DFT results

With r²SCAN with HSE06 band edges, we obtain for H on F's site in orthorhombic YF3 [Pnma] (on the 8d site with 3 Y + 8 F neighbours at a mean 2.55 Å) (remark: a further charge may be stable; the carriers may be the host's own; a charge may not be stable) a minimum stable charge state of -4 e.
Calculations on a Ga atom (bonded to 4 O at 1.82 to 1.87 Å) (the 3rd highest in coupling of 3 such) in amorphous In-Ga-Zn oxide (In:Ga:Zn = 4:1:1) (defect-free, quenched sample 5) with LAK on r²SCAN geometries (remark: such values missed their lab check; a learned potential made the glass) yield a NQCC C_Q for Ga-71 of -14.9 MHz.
With r²SCAN+rVV10, we obtain for Li and Ga co-doped wurtzite ZnO (25% and 25% of cation sites, respectively) (zero stress, single Zn₂₄Li₁₂Ga₁₂O₄₈ SQS, homogeneous polarization switching via the nonpolar h-BN-like phase) (remark: not checked against measurements) a ferroelectric switching barrier of 70.2 meV per formula unit, an energy of the polarization-reversed state with respect to the starting state, for a fixed dopant arrangement of 9.9 meV per formula unit and a spontaneous polarisation along c, taken as half the switched charge of 85.0 μC/cm².
With r2SCAN, we obtain for a nitrogen–nitrogen defect pair (N_{C}–Nᵢ) in 4H-SiC (4H polytype, charge +1, Cs symmetry, local vibrational mode: the 3rd highest of 5, mostly of atoms other than the defect's N and N) a Δν_harm (¹²C→¹³C, one C at 1.39 Å from defect N) of -31.0 1/cm.
Calculations on the reaction In(CH3)3(g) → In(CH3)2* + CH3* (dissociative adsorption; In(CH3)2 goes to the Si rest atom and CH3 to the Si adatom) at an adatom and the nearest rest atom (bare Si and bare Si) on clean silicon (111) surface with a 2×2 array of adatoms (1.54 nm² simulation cell) with r²SCAN+rVV10 yield a TS distance between the In and Si atoms that become bonded of 2.72 Å, a TS distance between the C and Si atoms that become bonded of 2.71 Å, a R(In-C) in the transition-state geometry, bond broken of 2.32 Å and a lower bound on the imaginary frequency of the transition state of 137 1/cm.
With rev-vdW-DF2, we obtain for the band of the bend of OH bonded to Si (mixed with the Si-O stretch of OH bonded to Si; motion of the slab's own bonds; 5 modes per cell) at the reacting site after the step Zr-O-H* + HfCl4 → Zr-O-HfCl3* + HCl (earlier: ZrCl4 binds at O-H and loses Cl as HCl, then H2O replaces the grafted group's Cl with OH, releasing HCl (three times)) on α-cristobalite SiO₂(101) surface with 4.9 single silanol groups per nm² (slab model with a cell area of 1.6 nm²) (remark: such values missed their lab check in r2SCAN+rVV10; the product may have lower forms) a harmonic band position averaged over modes with intensities as weights of 887 1/cm.
Calculations on the reaction B(C2H5)2* → BC2H5* + H* + C2H4(g) (β-hydride elimination; the group's β H atom goes to a surface Ge atom that is three or more bonds from its site) at the two atoms of one dimer (Ge-B(C2H5)2 and Ge-H) on (001)-(2×1) surface of Si with a Ge surface layer one atom thick, clean away from the reaction site (2.36 nm² simulation cell) with r²SCAN+rVV10 (remark: not checked against measurements) yield an E_rxn to fully separated products of 2.44 eV.
Calculations on H interstitial in amorphous Al-Sn-Zn-O (Al:Sn:Zn = 1:2:4) (mean across sites) with HISS (remark: a learned potential made the glass; not checked against measurements; some of its traps are shallow in r2SCAN, and may ionise in a larger cell) yield a reaction energy ΔE for converting the hydride to OH beside two trapped electrons in the -1 charge state of -0.67 eV.
Calculations on interstitial H in amorphous In-Sn-Zn oxide (In:Sn:Zn = 1:1:1) (150-atom sample no. 3, Fermi level at the conduction band minimum, against ½H2) with DD-PBE0 (remark: a learned potential made the glass; the activation energy is too high, to judge by measurements on In-Ga-Zn oxides) yield a formation plus migration energy for long-range diffusion, from the lowest-energy site, charge state +1 of 0.14 eV.
With r²SCAN+rVV10, we obtain for OH adsorbed on bare tetragonal SrTiO3(001), SrO-ended (coverage 0.83 per nm², intact) (remark: the real surface's reconstruction is left out) a min. d(O–Sr), adsorbate O to surface Sr of 2.52 Å and a largest Δr(O–H) upon adsorption of -0.012 Å.
With HSE06, we obtain for an O vacancy with added 2 H near the interface of amorphous HfO2 on amorphous SiO2 (2.7 Å into the amorphous HfO2 from interface 1) (remark: one site in one model) a total spin magnetic moment (q = 0) of 0.00 Bohr magnetons.
With rev-vdW-DF2, we obtain for C₂H₅(ads) on CH₂CHCH₂-precovered Ir(111) with a CH₂CHCH₂ areal density of 2.9 × 10^14 cm⁻² (periodic surface cell of 1.03 square nanometres) a total net Bader charge summed over the adsorbate atoms of -0.14 e, a work function change upon adsorption, ΔΦ of 0.19 eV and an ω_max of the adsorbate (harmonic) of 2978 1/cm.
Calculations on an O atom (bonded to 4 In; 3.93 Å from the defect) at interstitial H (charge -1; as H on metal; nearest metals In at 1.8 Å, In at 2.0 Å, In at 3.1 Å, In at 3.2 Å and In at 3.2 Å) in non-crystalline In₂O₃ with r2SCAN (remark: not checked against measurements; a learned potential made the glass; usually not the lowest form at this charge; without the cell's charged background, about 0.2 eV higher per unit of positive charge; with the core hole its sign may differ) yield an O 1s binding energy shift without final-state effects, relative to the O average in the defect-free film of 0.37 eV and an initial-state chemical shift of the O 1s XPS binding energy from the same atom's defect-free value of -0.11 eV.
With PBEsol on r²SCAN geometries, we obtain for iridium at the nickel position (Ir_{Ni}) in NiAl [Pm3̄m, #221] (element-rich limits at μi = μi(pure element) or where a vacancy formation energy reaches zero, other compounds neglected) (remark: not checked against measurements) a heat of solution of bulk iridium at the Ni-rich limit of -0.31 eV and a heat of solution of bulk iridium at the Al-rich limit of -1.43 eV.
Calculations on an extra Ag atom in amorphous SiOCN with 11% H (mean over cells' lowest sites) with PBEsol on r²SCAN geometries (remark: not checked against measurements; the glass is a bond-switching model) yield a transition level ε(+/-) measured from the VBM of 2.16 eV.
Calculations on one more N atom on Al₃Sc(111) with Al/Sc termination and 12.1 N per nm² already adsorbed (periodic surface cell of 1.16 square nanometres) with optB88-vdW//rev-vdW-DF2 (remark: the same calculation in rev-vdW-DF2 missed its lab check on clean surfaces; the surface itself rearranges; the layer rearranges into a lower form than its reference; the layer has a lower arrangement that the search missed; may include a further rebuilding of the surface) yield a formation energy ΔEf with respect to gaseous NH₃ and H₂ of -1.85 eV and an adsorption energy difference from the bare surface (positive if weaker) of -1.29 eV.